{"compound": "Na2Ba6Nb2O9(PO4)2", "space_group": "P-3m1", "method": "DFT-HSE06", "ε∞": 3.40, "refractive index": 1.85, "birefringence magnitude": 0.018, "normal-incidence reflectivity from ε∞": 0.088, "electronic contribution to the polarizability [Å³ per formula unit]": 45.4}
{"compound": "rhombohedral Y6WO12", "space_group": "R-3", "system": "conduction electrons", "method": "HSE06 with spin–orbit coupling", "remark": "The electrons are so heavy that they may hop rather than move in bands, which the calculation assumes", "thermoelectric power at 600 K and a carrier density of 1e+18 cm⁻³ [uV/K]": -772, "thermoelectric power at 600 K and a carrier density of 1e+19 cm⁻³ [uV/K]": -573, "thermoelectric power at 600 K and a carrier density of 1e+20 cm⁻³ [uV/K]": -374, "thermoelectric power at 600 K and a carrier density of 1e+21 cm⁻³ [uV/K]": -169}
{"compound": "3R-AgGaO2", "system": "temp. 300 K", "method": "DFT-r2SCAN", "third-order anharmonic force in classically sampled thermal configurations as a percent of the harmonic force": 17, "four-phonon percentage of the total scattering rate of heat-carrying phonons": 14, "percentage contribution of tunneling to thermal conductivity": 1}
{"compound": "orthorhombic Rb2Pt(CN)4", "space_group": "Imma", "method": "DFT-r2SCAN", "phonon cut-off frequency ν_max [cm-1]": 2221, "average phonon frequency [cm-1]": 473, "Debye temperature from the first moment of the phonon density of states [K]": 907, "widest phononic band gap [cm-1]": 1638, "vibrational energy at 0 K [meV/atom]": 87.9, "constant-volume specific heat capacity at 298 K [kJ/(kg K)]": 0.442}
{"compound": "ZnSnP2", "space_group": "P-4m2", "system": "at 300 K", "method": "DFT-r2SCAN", "third-order anharmonic force in classically sampled thermal configurations as a percent of the harmonic force": 16, "four-phonon percentage of the total scattering rate of heat-carrying phonons": 16, "percentage contribution of tunneling to thermal conductivity": 0.00}
{"compound": "Nb3Te", "space_group": "Pm-3n", "method": "DFT-r2SCAN", "Nb–Nb nearest-neighbor distance [angstrom]": 2.63, "closest Nb–Te contact distance [angstrom]": 2.95}
{"compound": "stannite CuZn2GaSe4", "method": "DFT-r2SCAN", "constant-volume specific heat capacity at 298 K [kJ/(kg K)]": 0.326}
{"compound": "SrP2", "space_group": "P21/c", "system": "holes", "method": "HSE06 with spin–orbit coupling", "thermoelectric power at 900 K and a carrier density of 1e+18 cm⁻³ [uV/K]": 674, "thermoelectric power at 900 K and a carrier density of 1e+19 cm⁻³ [uV/K]": 477, "thermoelectric power at 900 K and a carrier density of 1e+20 cm⁻³ [uV/K]": 283, "thermoelectric power at 900 K and a carrier density of 1e+21 cm⁻³ [uV/K]": 124}